{"compound": "Al3As2Ga3Sb4", "space_group": "P3m1, no. 156", "method": "PBEsol+D3", "remark": "doubtful: it includes the strain energy of another functional's geometry", "heat of formation [eV/atom]": -0.15}